Ti3CP [Cmcm, No. 63]; r²SCAN; volumetric mass density: 4.75 g/cm³; cohesive energy per atom: 6.16 eV/atom; density of states at the Fermi level: 0.452 per eV per atom
TaNiSi [Pnma, No. 62]; r2SCAN+rVV10; volumetric mass density: 11.26 g/cm³; ΔE vs. competing phases: -47 meV/atom; cohesive energy per atom: 6.75 eV/atom; density of states at the Fermi level: 0.52 per eV per atom
Y3InO6 [Ibca, No. 73]; r2SCAN+rVV10; volumetric mass density: 5.51 g/cm³; cohesive energy per atom: 6.66 eV/atom
CoSbSe [P213]; r2SCAN+rVV10; volumetric mass density: 8.05 g/cm³; ΔE vs. competing phases: 20 meV/atom; cohesive energy per atom: 3.77 eV/atom; vs observed: CoSbSe (marcasite type, Pnnm): density = 7.68 g/cm³ (298 K, X-ray density)
RbIn7 [R-3m, No. 166]; r²SCAN; volumetric mass density: 5.63 g/cm³; ΔE vs. competing phases: 25 meV/atom; cohesive energy per atom: 2.34 eV/atom; density of states at the Fermi level: 0.22 per eV per atom
Zr3Te [I-4, No. 82]; PBEsol; volumetric mass density: 7.52 g/cm³; ΔE vs. competing phases: -22 meV/atom; density of states at the Fermi level: 0.79 per eV per atom
Ir2InB2 [I4/mmm, No. 139]; r²SCAN; volumetric mass density: 13.70 g/cm³; ΔE vs. competing phases: 15 meV/atom; cohesive energy per atom: 6.02 eV/atom; density of states at the Fermi level: 0.35 per eV per atom
Cu2C5NH12Br3 [P-1]; r2SCAN+rVV10; volumetric mass density: 2.93 g/cm³; ΔE vs. competing phases: 60 meV/atom; cohesive energy per atom: 3.93 eV/atom
Ba2Ti5O9 [Pmm2, No. 25]; r2SCAN+U; volumetric mass density: 5.49 g/cm³; ΔE vs. competing phases: 40 meV/atom
Zn4SeS3 [P-43m, No. 215]; r²SCAN; volumetric mass density: 4.46 g/cm³; ΔE vs. competing phases: 8 meV/atom; cohesive energy per atom: 3.09 eV/atom
ScZrN2 [R-3m, No. 166]; r2SCAN+rVV10; volumetric mass density: 5.86 g/cm³; ΔE vs. competing phases: 11 meV/atom; cohesive energy per atom: 7.12 eV/atom; density of states at the Fermi level: 0.24 per eV per atom
Ba2SiTe2S2 [P21/m, No. 11]; r2SCAN+rVV10; volumetric mass density: 4.70 g/cm³; ΔE vs. competing phases: -33 meV/atom; cohesive energy per atom: 4.55 eV/atom
Sr7Pb3N2 [I4/mmm, No. 139]; r²SCAN; volumetric mass density: 5.55 g/cm³; ΔE vs. competing phases: 99 meV/atom; cohesive energy per atom: 3.24 eV/atom; density of states at the Fermi level: 0.44 per eV per atom
ZrTaN2 [P4/mmm, No. 123]; LDA; volumetric mass density: 11.47 g/cm³; ΔE vs. competing phases: 151 meV/atom; density of states at the Fermi level: 0.38 per eV per atom
Pd3Tl2SeS [R3m]; r²SCAN; volumetric mass density: 9.62 g/cm³; ΔE vs. competing phases: 1 meV/atom; cohesive energy per atom: 3.54 eV/atom; density of states at the Fermi level: 0.54 per eV per atom
MgMo2O4 [I-4m2, No. 119]; r²SCAN; volumetric mass density: 6.23 g/cm³; ΔE vs. competing phases: 154 meV/atom; cohesive energy per atom: 5.58 eV/atom
La2Pd4GaGe3 [P-4m2]; r²SCAN; volumetric mass density: 8.46 g/cm³; ΔE vs. competing phases: -6 meV/atom; cohesive energy per atom: 4.77 eV/atom; density of states at the Fermi level: 0.57 per eV per atom
Fe2Co3Al [Cmmm, No. 65]; r²SCAN; volumetric mass density: 7.64 g/cm³; ΔE vs. competing phases: 16 meV/atom; cohesive energy per atom: 4.84 eV/atom; density of states at the Fermi level: 0.17 per eV per atom
BiAuO2 [C2/c, No. 15]; r²SCAN; volumetric mass density: 9.44 g/cm³; ΔE vs. competing phases: 112 meV/atom; cohesive energy per atom: 3.60 eV/atom
Ga2SbAs [I-42d, No. 122]; r²SCAN; volumetric mass density: 5.44 g/cm³; ΔE vs. competing phases: 17 meV/atom; cohesive energy per atom: 3.10 eV/atom
SmZrPt6 [Fm-3m, No. 225]; r²SCAN; volumetric mass density: 17.30 g/cm³; ΔE vs. competing phases: 18 meV/atom; density of states at the Fermi level: 0.41 per eV per atom
Na3AgSe2 [Ibam, No. 72]; r²SCAN; volumetric mass density: 3.56 g/cm³; ΔE vs. competing phases: 8 meV/atom; cohesive energy per atom: 2.86 eV/atom
Zr4Cu2In5 [C2/m, No. 12]; r²SCAN; volumetric mass density: 7.76 g/cm³; ΔE vs. competing phases: 99 meV/atom; cohesive energy per atom: 4.14 eV/atom; density of states at the Fermi level: 0.51 per eV per atom
TmZr2Pd9 [P4/mmm, No. 123]; r²SCAN; volumetric mass density: 11.21 g/cm³; ΔE vs. competing phases: -2 meV/atom; density of states at the Fermi level: 0.11 per eV per atom